DFT results

r²SCAN+rVV10//rev-vdW-DF2 gives the reaction Ti(cyclo[CCHCHCHCHCH])* → Ti* + cyclo[CCHCHCHCHCH]* on Si/Ti-terminated C54-TiSi2(131) (axes a < b < c) (remark: this method puts whole depositions too far uphill) a ΔE_rxn (species adsorbed separately) of 0.84 eV. HSE06-D3(BJ)//r²SCAN+rVV10 predicts that the etch step (*N)2SiF2 + Cl(g) → (*N)SiClF2 + *N• (Cl• breaking the Si-N back bond, from the Si side; once the site has reacted with 1 HF) on amorphous Si3N4 with 4.3 F and 4.3 NH per nm² (starting geometry around one Si atom: Si-F bonds of 1.58 and 1.58 Å, Si-N bonds of 1.73 and 1.74 Å, in a cell of 1.16 nm²) (remark: not checked against measurements; its edge-sharing tetrahedra may be unusually reactive; one patch of a glass that a learned potential made; one site of one small amorphous model; the product is barely a minimum; the surface is metastable, as it has a lower form; without the halogen atom's spin-orbit coupling) has an energy of the product relative to the separated reactants of 0.10 eV. RPBE//rev-vdW-DF2 predicts that the reaction CH3C(CH2)CH2* → tmm* + H* on Al/Ru-terminated RuAl(110) (tmm: trimethylenemethane) (remark: not checked against measurements) has a ΔE_rxn (species adsorbed separately) of 0.02 eV. rev-vdW-DF2 predicts that the reaction Si3H8* → SiH3SiH2* + SiH3* on Co/Si-terminated CoSi(100) precovered with 3.2 Me-amd per nm² (1.56 nm² cell, Me-amd: N,N'-dimethylacetamidinate) (remark: not checked against measurements; it may split as it lands; the layer has a lower arrangement that the search missed) has a ΔE_rxn (species adsorbed separately) of -0.62 eV. optB88-vdW//rev-vdW-DF2 gives the reaction SiH2Cl2* → SiH2Cl* + Cl* on Si-terminated PtSi(011) (axes b < a < c) precovered with 3.8 CH2CHCH2 per nm² (supercell area of 1.58 nm²) (remark: not checked against measurements) a ΔE_rxn (species adsorbed separately) of -0.85 eV. optB88-vdW//rev-vdW-DF2 predicts that the reaction Ni(tmeda)Cl* + Al(CH3)3Cl* → Ni(tmeda)(CH3)Cl* + Al(CH3)2Cl* on Al-terminated NiAl(100) (tmeda: tetramethylethylenediamine) (remark: this method puts whole depositions too far uphill; a bond is so stretched that an adsorbate may be little more than its pieces) has a ΔE_rxn (species adsorbed separately) of 0.51 eV. rev-vdW-DF2//r²SCAN+rVV10 gives the ligand transfer F* + BCl3 → Cl* + BFCl2, which hands Cl to a top Mg atom (originally bonded to 5 F; already with 1 Cl in place of as many F) on MgF2(110) (1.58 nm² cell) (remark: not checked against measurements; the product has a lower form) an E_rxn, isolated reactants to isolated products of 0.52 eV and an energy change on desorption of the gaseous product of 0.62 eV. rev-vdW-DF2 gives Al(hfac)(CH3)2* → Al(CH3)2* + hfac* on the (100) surface of rhodium (hfac: hexafluoroacetylacetonate) (remark: this method puts whole depositions too far uphill) a ΔE_rxn (species adsorbed separately) of 0.68 eV. RPBE//rev-vdW-DF2 gives HCOOH* → CHOH* + O* on Mo(110) precovered with 2.9 (CH3)3CN/nm² (supercell area of 1.75 nm²) (remark: not checked against measurements) a ΔE_rxn (species adsorbed separately) of -1.45 eV. RPBE//rev-vdW-DF2 predicts that the reaction CH3OH* → CH3* + OH* on Ru(10-15) precovered with 1.2 chd per nm² (1.69 nm² cell, chd: 1,3-cyclohexadiene) (remark: not checked against measurements) has a ΔE_rxn (species adsorbed separately) of -1.11 eV. rev-vdW-DF2 predicts that SiHF* → SiF* + H* on Si-terminated ZrSi2(021) (c < a < b) (remark: not checked against measurements) has a ΔE_rxn (species adsorbed separately) of -0.63 eV. RPBE//r²SCAN+rVV10 gives the reaction SiH2Cl2(g) → SiH2Cl* + Cl* (dissociative adsorption; SiH2Cl goes to the N atom and Cl to the In atom) at two bonded surface atoms (bare In and bare N) on clean InN (10-10) facet (1.61 nm² supercell) (remark: not checked against measurements) an E(product) − E(separated reactants) of -2.01 eV. optB88-vdW//rev-vdW-DF2 gives the elementary step SiH2I2* → SiHI2* + H* on TaSi2(10-12) (Si termination) with N(CH3)2 pre-adsorbed at 3.9 per nm² (supercell area of 1.53 nm²) (remark: not checked against measurements; an adsorbed state may be short-lived; it may split as it lands; the surface itself rearranges; the layer rearranges into a higher form than its reference, and a lower one may exist) a ΔE_rxn (species adsorbed separately) of -0.05 eV. rev-vdW-DF2 predicts that the reaction AlBrCl* → AlCl* + Br* on Al-terminated D023-ZrAl3(110) (remark: this method puts whole depositions too far uphill) has a ΔE_rxn (species adsorbed separately) of 0.07 eV. rev-vdW-DF2 gives the dissociation of adsorbed CC(O)CCHO into adsorbed CC(O)CCO and H on Ir(100) (remark: not checked against measurements) a ΔE_rxn (species adsorbed separately) of 0.15 eV. rev-vdW-DF2 predicts that the elementary step *SiHCH3 → *SiCH3 + *H over Sc/Si-terminated ScSi(010) (lattice parameters ordered c < a < b) (remark: not checked against measurements) has a ΔE_rxn (species adsorbed separately) of -0.17 eV. optB88-vdW//rev-vdW-DF2 gives the reaction AlH(CH3)2* → AlH(CH3)* + CH3* on Al-terminated γ-TiAl(110) precovered with 17.5 F per nm² (supercell area of 1.37 nm²) (remark: this method puts whole depositions too far uphill; the surface itself rearranges; an adsorbed state may be short-lived; it may split as it lands; the layer rearranges into a lower form than its reference; the layer has a lower arrangement that the search missed; the search may have missed a lower arrangement of the layer; may include a further rebuilding of the surface) a ΔE_rxn (species adsorbed separately) of -0.60 eV. r²SCAN on r²SCAN+rVV10 geometries gives the reaction P-O + HBr → P-Br + H-O of one molecule with one P-O bond in borophosphosilicate glass with three B and two P to 14 Si (modelled as Si28B6P4O75) (at one 1.56 Å bond picked for a low transition state, with the attacked P bonded to 4 O, and the leaving O to 1 B and 1 P at an angle of 110° to the bond) (remark: the same calculation in r2SCAN+rVV10 missed its lab check on reaction energies; the glass is a bond-switching model; other bonds change too; includes a lasting rearrangement of the glass) a ΔE_rxn (vs. free molecule + empty glass, negative = favourable) of 0.85 eV. optB88-vdW//rev-vdW-DF2 gives the elementary step NH3* + O* → NH2* + OH* on Si/Ti-terminated Ti5Si3(0001) (remark: not checked against measurements; the program warned about an electronic state; an adsorbed atom has sunk below the surface) a ΔE_rxn (species adsorbed separately) of 0.89 eV. RPBE//rev-vdW-DF2 predicts that the reaction CNH* → NH* + C* on theta-CuAl2(101) with mixed Al/Cu termination (remark: not checked against measurements; the surface itself rearranges) has a ΔE_rxn (species adsorbed separately) of -0.71 eV. r²SCAN+rVV10//rev-vdW-DF2 predicts that the reaction SiH(CH3)3* → SiH(CH3)2* + CH3* on Cu(111) (remark: not checked against measurements) has a ΔE_rxn (species adsorbed separately) of 0.23 eV. optB88-vdW//rev-vdW-DF2 gives the reaction Al(CH3CH(CH2)CH3)(Me-amd)* → Al(CH3CH(CH2)CH3)* + Me-amd* on Al/Cu-terminated η2-CuAl(001) (axes b < c < a) (Me-amd: N,N'-dimethylacetamidinate) (remark: this method puts whole depositions too far uphill) a ΔE_rxn (species adsorbed separately) of 0.50 eV. optB88-vdW//rev-vdW-DF2 predicts that the elementary step Si3H8* → SiH3SiH2SiH2* + H* on NbSi2(10-12) (Si termination) with CH3 pre-adsorbed at 7.8 per nm² (supercell area of 1.53 nm²) (remark: not checked against measurements; the surface itself rearranges; it may split as it lands; an adsorbed state may be short-lived; may include a further rebuilding of the surface) has a ΔE_rxn (species adsorbed separately) of -0.14 eV. r²SCAN+rVV10//rev-vdW-DF2 predicts that the reaction Al(CH3CH(CH2)CH3)(iPr-amd)* → Al(iPr-amd)* + CH3CH(CH2)CH3* on Al-terminated Ni2Al3(10-11) (iPr-amd: N,N'-diisopropylacetamidinate) (remark: this method puts whole depositions too far uphill) has a ΔE_rxn (species adsorbed separately) of 0.39 eV.